Relaxed structures from a DFT study of Mn substituting for Si at the (131) twin boundary in C54 TiSi2

They can include metastable forms and reference structures, such as a clean host or a free molecule. Learned potentials proposed many of the starting structures, and made any amorphous part.

A periodic cell (MnSi95Ti48, net moment 2.9 μB), relaxed in r2SCAN with the first 24 atoms held:
144
Lattice="6.2638 7.4844 0 -3.5063 7.4844 0 0 0 27.4326" pbc="T T T"
Ti 1.402 2.964 0.413
Si 0.336 5.353 0.404
Si -0.906 8.06 0.448
Si 3.979 8.061 0.448
Ti 2.78 10.448 0.413
Si 1.715 12.837 0.404
Si 0.205 0.773 0.925
Si 1.583 8.257 0.925
Ti -2.142 5.871 0.962
Ti 2.743 5.87 0.962
Si -1.057 3.393 1.124
Si 0.322 10.877 1.124
Si 1.327 4.375 25.55
Ti 0.109 6.912 25.626
Ti 4.994 6.912 25.626
Si 2.706 11.86 25.55
Si -0.995 9.371 25.68
Si 3.89 9.371 25.68
Si -2.344 6.435 25.895
Si 2.541 6.435 25.895
Si 0.037 1.687 26.008
Si 1.417 9.171 26.008
Ti -1.098 4.062 26.09
Ti 0.281 11.545 26.09
Ti 0.24 6.959 2.621
Ti 5.125 6.96 2.621
Si 1.442 4.487 2.729
Si -0.934 9.418 2.663
Si 3.951 9.418 2.664
Si 2.821 11.971 2.728
Ti 0.137 2.358 3.237
Si -1.01 4.816 3.237
Si 3.876 4.815 3.236
Ti 1.515 9.842 3.236
Si 2.676 7.35 3.299
Si -2.209 7.35 3.3
Ti 2.581 3.488 4.989
Si 1.403 5.963 4.966
Si 0.25 8.49 5.01
Si 5.136 8.491 5.01
Ti 3.961 10.971 4.989
Si 2.782 13.447 4.966
Ti -1.041 6.351 5.545
Ti 3.844 6.351 5.542
Si -2.198 8.824 5.514
Si 2.687 8.823 5.513
Si 0.139 3.869 5.576
Si 1.518 11.353 5.574
Si -1.146 2.456 7.219
Si 0.232 9.942 7.219
Si -2.311 4.99 7.297
Si 2.573 4.998 7.298
Ti -3.475 7.47 7.266
Ti 1.408 7.472 7.267
Ti 1.293 2.853 7.843
Si 0.125 5.336 7.814
Ti 2.672 10.334 7.838
Si 1.507 12.816 7.799
Si -1.037 7.861 7.875
Si 3.849 7.861 7.875
Ti -1.148 3.966 9.547
Si -2.313 6.452 9.532
Si 2.563 6.45 9.534
Ti 0.229 11.464 9.53
Si 0.006 1.486 9.572
Si 1.385 8.977 9.573
Si 1.293 4.348 10.143
Ti 0.122 6.837 10.149
Ti 5.005 6.828 10.121
Si -1.068 9.33 10.075
Si 3.82 9.316 10.079
Si 2.67 11.846 10.128
Si 0.015 2.979 11.902
Si -1.151 5.533 11.943
Si 3.718 5.561 11.939
Ti -2.287 7.976 11.908
Ti 2.578 8.018 11.939
Si 1.389 10.535 11.87
Si 0.148 8.471 12.202
Si 1.309 5.75 12.278
Si 5.037 8.354 12.251
Si 2.676 13.248 12.272
Ti 2.438 3.379 12.41
Ti 3.83 10.861 12.372
Ti -0.001 4.501 14.138
Ti 1.321 12.021 14.112
Si 1.069 2.033 14.19
Si -1.165 6.917 14.16
Si 3.754 6.926 14.161
Si 2.428 9.688 14.159
Mn 2.705 14.43 14.45
Si 1.231 6.748 14.572
Ti 0.066 9.135 14.702
Ti 4.865 9.247 14.662
Si 2.433 4.12 14.848
Si 3.775 11.791 14.781
Ti 2.533 8.056 16.323
Si -1.177 5.594 16.386
Si 3.715 5.582 16.358
Ti -2.286 8.07 16.421
Si -0.038 3.022 16.469
Si 1.338 10.536 16.461
Ti 1.261 5.155 16.943
Si 5.017 7.627 16.864
Si 3.783 10.21 16.924
Si 0.132 7.644 17.01
Si -1.082 10.2 16.971
Ti 2.64 12.655 16.956
Si -0.025 1.529 18.656
Ti -1.195 4.012 18.707
Si -2.364 6.494 18.734
Si 2.522 6.498 18.716
Si 1.366 9.024 18.686
Ti 0.19 11.506 18.717
Si 0.084 6.149 19.221
Si 4.967 6.172 19.202
Ti -1.078 8.632 19.243
Ti 3.805 8.633 19.235
Si 1.247 3.616 19.288
Si 2.631 11.115 19.277
Si 2.517 5.023 20.925
Si 3.899 12.501 20.935
Ti 1.342 7.489 20.982
Ti 6.224 7.488 20.981
Si 0.178 9.962 21.015
Si 5.061 9.96 21.01
Si 1.242 2.131 21.509
Ti 0.078 4.617 21.546
Si 2.624 9.617 21.509
Ti 1.457 12.103 21.541
Si -1.101 7.095 21.576
Si 3.786 7.097 21.573
Ti 2.51 3.475 23.243
Si 0.163 8.48 23.247
Si 5.048 8.479 23.246
Ti 3.889 10.959 23.243
Si 1.358 5.964 23.277
Si 2.737 13.445 23.278
Si 0.064 3.084 23.834
Si -1.075 5.602 23.769
Si 3.809 5.604 23.768
Si 1.442 10.57 23.833
Ti -2.274 8.097 23.864
Ti 2.611 8.098 23.863

A periodic cell (MnSi95Ti48, net moment 3.4 μB), relaxed in r2SCAN with the first 24 atoms held:
144
Lattice="6.2638 7.4844 0 -3.5063 7.4844 0 0 0 27.4326" pbc="T T T"
Ti 1.402 2.964 0.413
Si 0.336 5.353 0.404
Si -0.906 8.06 0.448
Si 3.979 8.061 0.448
Ti 2.78 10.448 0.413
Si 1.715 12.837 0.404
Si 0.205 0.773 0.925
Si 1.583 8.257 0.925
Ti -2.142 5.871 0.962
Ti 2.743 5.87 0.962
Si -1.057 3.393 1.124
Si 0.322 10.877 1.124
Si 1.327 4.375 25.55
Ti 0.109 6.912 25.626
Ti 4.994 6.912 25.626
Si 2.706 11.86 25.55
Si -0.995 9.371 25.68
Si 3.89 9.371 25.68
Si -2.344 6.435 25.895
Si 2.541 6.435 25.895
Si 0.037 1.687 26.008
Si 1.417 9.171 26.008
Ti -1.098 4.062 26.09
Ti 0.281 11.545 26.09
Ti 0.273 6.975 2.623
Ti 5.159 6.974 2.623
Si 1.473 4.503 2.732
Si -0.902 9.433 2.669
Si 3.983 9.432 2.669
Si 2.853 11.986 2.731
Ti 0.173 2.38 3.219
Si -0.97 4.837 3.218
Si 3.915 4.837 3.217
Ti 1.552 9.863 3.217
Si -2.172 7.371 3.282
Si 2.712 7.37 3.281
Ti 2.65 3.526 4.979
Si 1.474 6 4.958
Si 0.321 8.527 5
Si 5.207 8.53 5.002
Ti 4.03 11.013 4.983
Si 2.854 13.489 4.96
Ti -0.967 6.397 5.519
Ti 3.918 6.398 5.514
Si -2.121 8.87 5.489
Si 2.765 8.869 5.486
Si 1.588 11.398 5.546
Si 0.212 3.915 5.553
Si -1.033 2.514 7.204
Ti -3.369 7.532 7.242
Ti 1.513 7.529 7.239
Si 0.337 9.996 7.198
Si -2.2 5.058 7.283
Si 2.681 5.058 7.275
Ti 1.41 2.926 7.814
Si 0.25 5.408 7.789
Si -0.929 7.916 7.843
Si 3.953 7.914 7.836
Ti 2.784 10.403 7.793
Si 1.618 12.893 7.774
Si 0.159 1.579 9.536
Ti -1.008 4.067 9.505
Si -2.183 6.532 9.512
Si 2.702 6.535 9.545
Si 1.529 9.044 9.527
Ti 0.356 11.526 9.481
Si -0.904 9.408 10.047
Si 3.995 9.434 10.007
Ti 0.245 6.918 10.144
Ti 5.156 6.935 10.135
Si 2.806 11.928 10.098
Si 1.443 4.504 10.2
Si 1.505 10.564 11.727
Si 0.125 3.215 11.806
Si 3.839 5.546 11.806
Ti -2.067 8.057 11.836
Ti 2.869 8.114 11.778
Si -1.006 5.576 11.99
Si 0.437 8.436 12.312
Si 5.291 8.58 12.25
Si 2.775 13.3 12.32
Ti 2.576 3.315 12.371
Ti 3.901 10.892 12.377
Mn 1.54 5.866 12.55
Si 0.898 2.016 14.047
Si 2.272 9.474 14.02
Si 3.412 6.905 14.102
Ti 1.269 11.958 14.091
Ti -0.157 4.438 14.187
Si -1.34 6.868 14.152
Ti -0.14 9.071 14.742
Ti 4.743 9.051 14.731
Si 2.399 14.153 14.684
Si 2.296 4.094 14.799
Si 1.017 6.633 14.828
Si 3.686 11.49 14.865
Si 3.571 5.518 16.346
Si -1.307 5.501 16.383
Ti -2.492 7.961 16.36
Ti 2.4 7.982 16.4
Si 1.204 10.446 16.445
Si -0.178 2.94 16.468
Ti 1.128 5.074 16.993
Si 4.846 7.569 17.039
Si -1.232 10.109 16.957
Si 3.657 10.115 16.974
Ti 2.5 12.577 16.955
Si -0.042 7.573 17.057
Si -0.124 1.475 18.691
Ti -1.3 3.947 18.72
Si -2.474 6.428 18.733
Si 2.413 6.431 18.737
Si 1.253 8.971 18.692
Ti 0.075 11.438 18.705
Si -0.025 6.097 19.247
Si 4.864 6.099 19.238
Si 1.145 3.565 19.304
Ti -1.186 8.572 19.277
Ti 3.699 8.572 19.275
Si 2.519 11.056 19.301
Si 2.445 4.976 20.936
Si 3.825 12.462 20.936
Ti 1.271 7.449 20.989
Ti 6.156 7.444 20.99
Si 0.107 9.921 21.019
Si 4.992 9.916 21.021
Si 1.179 2.093 21.533
Si 2.558 9.583 21.531
Ti 0.009 4.576 21.564
Si -1.167 7.055 21.597
Si 3.717 7.056 21.595
Ti 1.388 12.064 21.562
Ti 2.475 3.452 23.248
Ti 3.854 10.937 23.248
Si 1.322 5.938 23.279
Si 0.128 8.456 23.25
Si 5.012 8.456 23.251
Si 2.7 13.423 23.28
Si 0.032 3.067 23.845
Si -1.106 5.585 23.781
Si 3.779 5.586 23.78
Si 1.41 10.551 23.845
Ti -2.307 8.081 23.874
Ti 2.578 8.081 23.874

A periodic cell (MnSi95Ti48, net moment 2.5 μB), relaxed in r2SCAN with the first 24 atoms held:
144
Lattice="6.2638 7.4844 0 -3.5063 7.4844 0 0 0 27.4326" pbc="T T T"
Ti 1.402 2.964 0.413
Si 0.336 5.353 0.404
Si -0.906 8.06 0.448
Si 3.979 8.061 0.448
Ti 2.78 10.448 0.413
Si 1.715 12.837 0.404
Si 0.205 0.773 0.925
Si 1.583 8.257 0.925
Ti -2.142 5.871 0.962
Ti 2.743 5.87 0.962
Si -1.057 3.393 1.124
Si 0.322 10.877 1.124
Si 1.327 4.375 25.55
Ti 0.109 6.912 25.626
Ti 4.994 6.912 25.626
Si 2.706 11.86 25.55
Si -0.995 9.371 25.68
Si 3.89 9.371 25.68
Si -2.344 6.435 25.895
Si 2.541 6.435 25.895
Si 0.037 1.687 26.008
Si 1.417 9.171 26.008
Ti -1.098 4.062 26.09
Ti 0.281 11.545 26.09
Ti 0.246 6.971 2.629
Ti 5.13 6.967 2.623
Si 1.446 4.497 2.736
Si -0.929 9.427 2.67
Si 3.955 9.425 2.666
Si 2.825 11.979 2.731
Ti 0.142 2.368 3.235
Si -1.004 4.825 3.232
Si 3.881 4.825 3.236
Ti 1.521 9.851 3.236
Si -2.204 7.36 3.297
Si 2.683 7.36 3.301
Ti 2.593 3.509 4.998
Si 1.416 5.982 4.972
Si 0.263 8.51 5.018
Si 5.147 8.508 5.013
Ti 3.969 10.988 4.992
Si 2.791 13.463 4.966
Ti -1.031 6.371 5.537
Ti 3.855 6.372 5.548
Si -2.184 8.844 5.51
Si 2.699 8.84 5.513
Si 0.149 3.889 5.571
Si 1.527 11.371 5.582
Si -1.131 2.479 7.217
Si 0.252 9.965 7.236
Si -2.293 5.017 7.295
Si 2.595 5.028 7.309
Ti -3.457 7.494 7.264
Ti 1.43 7.509 7.284
Ti 1.31 2.883 7.833
Si 0.148 5.374 7.794
Ti 2.69 10.354 7.843
Si 1.531 12.851 7.823
Si -1.02 7.888 7.872
Si 3.871 7.887 7.876
Si 0.01 1.51 9.544
Ti -1.113 4.014 9.518
Si -2.298 6.469 9.532
Si 2.596 6.51 9.554
Ti 0.256 11.507 9.552
Si 1.407 9.095 9.734
Si 1.317 4.403 10.123
Ti 0.143 6.869 10.134
Si -1.073 9.379 10.064
Si 3.826 9.385 10.106
Si 2.71 11.833 10.146
Ti 5.032 6.866 10.165
Si 0.048 3.079 11.83
Si -1.13 5.598 11.947
Ti -2.272 8.019 11.906
Si 3.77 5.506 11.955
Ti 2.637 8.017 11.961
Mn 1.43 10.599 11.952
Si 0.169 8.559 12.086
Si 5.083 8.521 12.191
Si 1.338 5.778 12.271
Si 2.706 13.202 12.28
Ti 2.41 3.396 12.39
Ti 3.929 10.899 12.381
Si 1.041 2.113 14.133
Ti -0.015 4.531 14.122
Si 2.451 9.678 14.095
Si -1.203 6.934 14.15
Si 3.701 6.893 14.167
Ti 1.37 12.041 14.199
Si 1.195 6.763 14.551
Ti 0.037 9.149 14.606
Si 2.593 14.235 14.599
Ti 4.906 9.112 14.688
Si 2.433 4.123 14.838
Si 3.835 11.603 14.848
Ti -2.368 8.016 16.348
Ti 2.519 8.033 16.298
Si -0.061 3.006 16.448
Si -1.187 5.571 16.369
Si 3.689 5.57 16.394
Si 1.317 10.486 16.447
Ti 1.241 5.138 16.935
Si -1.116 10.157 16.93
Ti 2.622 12.624 16.944
Si 0.087 7.636 16.98
Si 4.964 7.627 17.007
Si 3.769 10.159 16.951
Si -0.034 1.51 18.68
Ti -1.209 3.987 18.704
Si -2.387 6.47 18.723
Si 2.498 6.471 18.719
Si 1.349 8.996 18.668
Ti 0.167 11.468 18.698
Si 0.063 6.136 19.21
Si 4.943 6.134 19.218
Ti -1.092 8.606 19.239
Ti 3.79 8.605 19.249
Si 1.233 3.599 19.277
Si 2.61 11.082 19.281
Si 2.508 5.003 20.921
Si 3.885 12.488 20.927
Ti 1.328 7.471 20.977
Ti 6.213 7.471 20.98
Si 0.165 9.945 21.006
Si 5.052 9.946 21.011
Si 1.235 2.116 21.509
Ti 0.068 4.605 21.538
Si 2.613 9.601 21.511
Ti 1.446 12.086 21.543
Si -1.111 7.081 21.576
Si 3.773 7.079 21.579
Ti 2.505 3.466 23.239
Si 0.159 8.47 23.243
Si 5.044 8.47 23.244
Ti 3.884 10.95 23.241
Si 1.353 5.954 23.272
Si 2.733 13.438 23.273
Si 0.06 3.078 23.833
Si -1.079 5.595 23.769
Si 3.805 5.594 23.77
Si 1.438 10.562 23.834
Ti -2.278 8.091 23.865
Ti 2.607 8.091 23.864

A periodic cell (MnSi95Ti48, net moment 3.2 μB), relaxed in r2SCAN with the first 24 atoms held:
144
Lattice="6.2638 7.4844 0 -3.5063 7.4844 0 0 0 27.4326" pbc="T T T"
Ti 1.402 2.964 0.413
Si 0.336 5.353 0.404
Si -0.906 8.06 0.448
Si 3.979 8.061 0.448
Ti 2.78 10.448 0.413
Si 1.715 12.837 0.404
Si 0.205 0.773 0.925
Si 1.583 8.257 0.925
Ti -2.142 5.871 0.962
Ti 2.743 5.87 0.962
Si -1.057 3.393 1.124
Si 0.322 10.877 1.124
Si 1.327 4.375 25.55
Ti 0.109 6.912 25.626
Ti 4.994 6.912 25.626
Si 2.706 11.86 25.55
Si -0.995 9.371 25.68
Si 3.89 9.371 25.68
Si -2.344 6.435 25.895
Si 2.541 6.435 25.895
Si 0.037 1.687 26.008
Si 1.417 9.171 26.008
Ti -1.098 4.062 26.09
Ti 0.281 11.545 26.09
Ti 0.242 6.968 2.622
Ti 5.128 6.969 2.623
Si 1.444 4.497 2.73
Si -0.932 9.427 2.665
Si 3.954 9.426 2.665
Si 2.823 11.981 2.73
Ti 0.14 2.37 3.234
Si -1.007 4.826 3.231
Si 3.878 4.825 3.231
Ti 1.519 9.854 3.234
Si -2.206 7.362 3.296
Si 2.679 7.361 3.296
Ti 2.587 3.509 4.988
Si 1.408 5.984 4.965
Si 0.255 8.513 5.01
Si 5.141 8.512 5.011
Ti 3.966 10.993 4.988
Si 2.788 13.468 4.965
Ti -1.036 6.374 5.54
Ti 3.849 6.373 5.537
Si -2.192 8.846 5.508
Si 2.693 8.845 5.507
Si 0.144 3.893 5.571
Si 1.523 11.376 5.569
Si -1.137 2.487 7.212
Si 0.24 9.972 7.211
Si -2.303 5.027 7.296
Si 2.582 5.028 7.296
Ti -3.466 7.501 7.266
Ti 1.418 7.501 7.265
Ti 1.301 2.886 7.837
Si 0.135 5.369 7.802
Ti 2.68 10.369 7.831
Si 1.513 12.854 7.799
Si -1.027 7.895 7.87
Si 3.858 7.892 7.866
Ti -1.137 4.014 9.531
Si -2.301 6.496 9.53
Si 2.582 6.494 9.527
Ti 0.238 11.499 9.527
Si 0.008 1.528 9.566
Si 1.386 9.014 9.561
Si 1.306 4.403 10.13
Ti 0.136 6.87 10.146
Ti 5.018 6.87 10.14
Si -1.067 9.37 10.063
Si 3.821 9.368 10.053
Si 2.683 11.885 10.117
Si 0.036 3.089 11.849
Si 1.41 10.576 11.842
Ti -2.261 8.055 11.936
Ti 2.623 8.059 11.909
Si -1.149 5.594 11.968
Si 3.73 5.592 11.961
Si 0.187 8.512 12.161
Si 5.071 8.505 12.169
Si 1.327 5.794 12.302
Si 2.699 13.273 12.277
Ti 2.456 3.421 12.396
Ti 3.839 10.903 12.369
Ti -0.029 4.516 14.123
Si 2.426 9.615 14.138
Ti 1.343 11.999 14.111
Si 1.057 2.137 14.199
Si -1.224 6.883 14.158
Si 3.636 6.898 14.159
Ti 0.028 9.086 14.633
Ti 4.883 9.086 14.649
Si 2.514 14.173 14.607
Si 1.161 6.69 14.658
Si 3.805 11.581 14.828
Si 2.444 4.018 14.923
Ti -2.439 7.932 16.285
Ti 2.496 7.985 16.342
Si -0.07 2.972 16.418
Si -1.2 5.537 16.374
Si 3.685 5.5 16.401
Si 1.275 10.497 16.445
Si 3.753 10.144 16.923
Ti 2.622 12.605 16.941
Ti 1.217 5.149 16.952
Si 4.929 7.607 16.989
Si 0.025 7.673 17.01
Mn -1.142 10.064 16.98
Si -0.001 1.502 18.624
Ti -1.203 3.967 18.704
Si -2.382 6.446 18.722
Si 2.503 6.464 18.735
Si 1.32 9.016 18.657
Ti 0.219 11.513 18.732
Si 1.274 3.561 19.203
Si 0.067 6.121 19.209
Si 4.963 6.155 19.223
Ti 3.794 8.611 19.236
Ti -1.094 8.56 19.31
Si 2.632 11.086 19.273
Si 2.507 4.997 20.914
Si 3.897 12.478 20.931
Ti 1.328 7.469 20.979
Ti 6.227 7.475 20.981
Si 0.178 9.95 21.017
Si 5.06 9.936 21.012
Si 1.242 2.126 21.506
Ti 0.073 4.593 21.54
Si 2.623 9.597 21.508
Ti 1.453 12.09 21.541
Si -1.106 7.067 21.593
Si 3.778 7.078 21.577
Ti 2.507 3.468 23.242
Si 0.159 8.469 23.247
Si 5.046 8.471 23.24
Ti 3.888 10.946 23.24
Si 1.354 5.952 23.271
Si 2.735 13.435 23.276
Si 0.063 3.074 23.836
Si -1.078 5.587 23.777
Si 3.805 5.596 23.769
Si 1.441 10.561 23.833
Ti -2.276 8.087 23.869
Ti 2.608 8.089 23.866

A periodic cell (MnSi95Ti48, net moment 3.2 μB), relaxed in r2SCAN with the first 24 atoms held:
144
Lattice="6.2638 7.4844 0 -3.5063 7.4844 0 0 0 27.4326" pbc="T T T"
Ti 1.402 2.964 0.413
Si 0.336 5.353 0.404
Si -0.906 8.06 0.448
Si 3.979 8.061 0.448
Ti 2.78 10.448 0.413
Si 1.715 12.837 0.404
Si 0.205 0.773 0.925
Si 1.583 8.257 0.925
Ti -2.142 5.871 0.962
Ti 2.743 5.87 0.962
Si -1.057 3.393 1.124
Si 0.322 10.877 1.124
Si 1.327 4.375 25.55
Ti 0.109 6.912 25.626
Ti 4.994 6.912 25.626
Si 2.706 11.86 25.55
Si -0.995 9.371 25.68
Si 3.89 9.371 25.68
Si -2.344 6.435 25.895
Si 2.541 6.435 25.895
Si 0.037 1.687 26.008
Si 1.417 9.171 26.008
Ti -1.098 4.062 26.09
Ti 0.281 11.545 26.09
Ti 0.254 6.975 2.624
Ti 5.139 6.975 2.624
Si 1.453 4.503 2.732
Si -0.922 9.432 2.667
Si 3.964 9.433 2.668
Si 2.833 11.987 2.732
Ti 0.152 2.377 3.23
Si -0.993 4.834 3.226
Si 3.891 4.833 3.224
Ti 1.531 9.862 3.228
Si -2.193 7.369 3.29
Si 2.691 7.369 3.29
Ti 2.61 3.52 4.985
Si 1.434 5.996 4.963
Si 0.279 8.523 5.005
Si 5.162 8.527 5.013
Ti 3.989 11.007 4.987
Si 2.813 13.484 4.966
Ti -1.007 6.388 5.535
Ti 3.873 6.392 5.532
Si -2.165 8.859 5.5
Si 2.716 8.862 5.504
Si 0.169 3.911 5.57
Si 1.547 11.393 5.562
Si -1.101 2.508 7.211
Si 0.281 9.985 7.204
Si -2.262 5.044 7.295
Si 2.62 5.06 7.297
Ti -3.427 7.527 7.265
Ti 1.456 7.516 7.262
Ti 1.348 2.913 7.817
Si 0.177 5.392 7.803
Ti 2.715 10.392 7.825
Si 1.556 12.881 7.781
Si -0.983 7.911 7.857
Si 3.89 7.911 7.876
Si 0.069 1.581 9.543
Ti -1.1 4.044 9.531
Si -2.234 6.525 9.534
Ti 0.278 11.505 9.482
Si 2.658 6.492 9.603
Si 1.443 9.034 9.565
Ti 5.118 6.941 10.088
Si -1.015 9.394 10.051
Si 3.882 9.391 10.054
Si 2.707 11.931 10.122
Si 1.36 4.425 10.164
Ti 0.181 6.896 10.164
Si 0.022 3.082 11.831
Si 1.392 10.696 11.81
Mn 3.738 5.583 11.869
Ti -2.206 8.067 11.886
Ti 2.652 8.102 11.894
Si -1.134 5.597 11.971
Si 5.106 8.441 12.217
Si 0.24 8.571 12.187
Si 2.7 13.313 12.291
Ti 2.42 3.358 12.423
Si 1.351 5.774 12.364
Ti 3.849 10.888 12.374
Si 0.991 2.076 14.138
Ti -0.06 4.495 14.14
Si 3.641 6.858 14.077
Si 2.372 9.596 14.093
Ti 1.345 11.994 14.139
Si -1.277 6.897 14.163
Si 1.099 6.689 14.685
Ti -0.032 9.079 14.698
Ti 4.851 9.08 14.697
Si 2.52 14.18 14.684
Si 3.785 11.559 14.845
Si 2.405 4.067 14.851
Ti 2.49 7.98 16.317
Si -1.228 5.527 16.388
Si 3.662 5.534 16.375
Ti -2.401 7.982 16.367
Si -0.099 2.967 16.454
Si 1.282 10.454 16.451
Ti 1.209 5.099 16.95
Si 0.051 7.594 17.02
Si 4.93 7.588 17.018
Si -1.152 10.127 16.952
Si 3.729 10.125 16.95
Ti 2.585 12.58 16.962
Si -0.06 1.486 18.686
Ti -1.239 3.958 18.708
Si -2.412 6.441 18.733
Si 2.471 6.445 18.724
Si 1.32 8.972 18.685
Ti 0.142 11.447 18.707
Si 0.037 6.105 19.227
Si 4.921 6.111 19.226
Si 1.205 3.578 19.289
Ti -1.12 8.581 19.258
Ti 3.763 8.58 19.258
Si 2.584 11.061 19.29
Si 2.49 4.984 20.928
Si 3.868 12.467 20.932
Ti 1.311 7.453 20.983
Ti 6.196 7.452 20.985
Si 0.149 9.927 21.013
Si 5.033 9.926 21.015
Si 1.219 2.098 21.519
Si 2.596 9.583 21.521
Ti 0.051 4.585 21.552
Si -1.128 7.062 21.587
Si 3.756 7.062 21.586
Ti 1.428 12.069 21.551
Ti 2.496 3.456 23.243
Si 0.15 8.459 23.247
Si 5.035 8.458 23.247
Ti 3.874 10.939 23.244
Si 1.344 5.944 23.276
Si 2.723 13.426 23.277
Si 0.051 3.069 23.839
Si -1.087 5.586 23.775
Si 3.798 5.586 23.776
Si 1.429 10.554 23.839
Ti -2.286 8.083 23.868
Ti 2.599 8.083 23.869

A periodic cell (MnSi95Ti48, net moment 3.2 μB), relaxed in r2SCAN with the first 24 atoms held:
144
Lattice="6.2638 7.4844 0 -3.5063 7.4844 0 0 0 27.4326" pbc="T T T"
Ti 1.402 2.964 0.413
Si 0.336 5.353 0.404
Si -0.906 8.06 0.448
Si 3.979 8.061 0.448
Ti 2.78 10.448 0.413
Si 1.715 12.837 0.404
Si 0.205 0.773 0.925
Si 1.583 8.257 0.925
Ti -2.142 5.871 0.962
Ti 2.743 5.87 0.962
Si -1.057 3.393 1.124
Si 0.322 10.877 1.124
Si 1.327 4.375 25.55
Ti 0.109 6.912 25.626
Ti 4.994 6.912 25.626
Si 2.706 11.86 25.55
Si -0.995 9.371 25.68
Si 3.89 9.371 25.68
Si -2.344 6.435 25.895
Si 2.541 6.435 25.895
Si 0.037 1.687 26.008
Si 1.417 9.171 26.008
Ti -1.098 4.062 26.09
Ti 0.281 11.545 26.09
Ti 0.255 6.972 2.621
Ti 5.141 6.973 2.621
Si 1.455 4.501 2.728
Si -0.919 9.43 2.666
Si 3.966 9.431 2.666
Si 2.835 11.986 2.731
Ti 0.155 2.376 3.225
Si -0.991 4.833 3.224
Si 3.894 4.833 3.222
Ti 1.533 9.86 3.224
Si -2.191 7.367 3.286
Si 2.693 7.367 3.285
Ti 2.613 3.519 4.981
Si 1.437 5.994 4.956
Si 0.284 8.522 5.002
Si 5.17 8.522 5.003
Ti 3.994 11.006 4.985
Si 2.818 13.482 4.96
Ti -1.003 6.388 5.529
Ti 3.879 6.387 5.522
Si -2.161 8.859 5.499
Si 2.726 8.86 5.491
Si 0.174 3.907 5.561
Si 1.551 11.392 5.554
Si -1.092 2.506 7.209
Ti 1.46 7.516 7.239
Si 0.285 9.989 7.201
Si -2.257 5.048 7.29
Si 2.626 5.041 7.279
Ti -3.423 7.52 7.256
Ti 1.349 2.901 7.811
Si 0.186 5.392 7.793
Si 3.896 7.909 7.842
Ti 2.728 10.391 7.803
Si 1.558 12.875 7.781
Si -0.98 7.909 7.854
Si 0.08 1.559 9.548
Ti -1.082 4.042 9.514
Si -2.245 6.518 9.524
Si 2.626 6.505 9.493
Si 1.452 9.037 9.527
Ti 0.286 11.535 9.512
Si 3.913 9.41 10.046
Si 1.354 4.427 10.131
Ti 5.075 6.906 10.129
Si -0.988 9.402 10.053
Si 2.741 11.905 10.105
Ti 0.192 6.905 10.176
Si 0.056 3.064 11.805
Si 3.808 5.539 11.849
Ti 2.679 8.05 11.762
Si 1.454 10.573 11.767
Ti -2.187 8.048 11.851
Si -1.11 5.577 11.955
Si 5.126 8.465 12.285
Si 0.266 8.554 12.251
Si 2.742 13.304 12.34
Ti 2.487 3.422 12.387
Si 1.393 5.834 12.387
Ti 3.86 10.891 12.389
Mn 3.416 6.803 14.039
Si 0.969 2.07 14.074
Ti -0.064 4.483 14.13
Si 2.369 9.409 14.065
Ti 1.37 11.891 14.103
Si -1.333 6.897 14.15
Si 1.019 6.715 14.74
Ti -0.084 9.091 14.732
Si 2.378 14.152 14.718
Si 2.404 4.06 14.85
Ti 4.848 9.076 14.754
Si 3.773 11.503 14.869
Si 3.681 5.565 16.326
Ti -2.433 7.979 16.344
Si -1.247 5.527 16.366
Ti 2.45 7.99 16.395
Si 1.271 10.45 16.449
Si -0.103 2.98 16.466
Ti 1.205 5.115 16.939
Si 0.009 7.6 17.041
Si 4.913 7.589 17.021
Si -1.167 10.123 16.963
Si 3.72 10.123 16.974
Ti 2.581 12.565 16.975
Si -0.067 1.487 18.692
Ti -1.246 3.962 18.719
Si -2.419 6.442 18.734
Si 2.476 6.445 18.721
Si 1.308 8.976 18.696
Ti 0.137 11.457 18.699
Si 0.034 6.11 19.23
Si 4.919 6.108 19.244
Si 1.202 3.585 19.288
Ti -1.132 8.58 19.276
Ti 3.757 8.582 19.271
Si 2.573 11.061 19.302
Si 2.486 4.98 20.936
Si 3.861 12.469 20.937
Ti 1.307 7.454 20.986
Ti 6.194 7.455 20.991
Si 0.145 9.928 21.021
Si 5.03 9.928 21.022
Si 1.214 2.102 21.524
Si 2.593 9.584 21.528
Ti 0.046 4.586 21.555
Si -1.132 7.063 21.589
Si 3.753 7.06 21.589
Ti 1.424 12.068 21.561
Ti 2.494 3.458 23.246
Si 0.146 8.461 23.248
Ti 3.872 10.94 23.248
Si 1.341 5.943 23.279
Si 5.031 8.459 23.252
Si 2.721 13.428 23.281
Si 0.049 3.07 23.841
Si -1.089 5.586 23.778
Si 3.795 5.588 23.776
Si 1.427 10.555 23.842
Ti -2.289 8.084 23.87
Ti 2.595 8.083 23.871
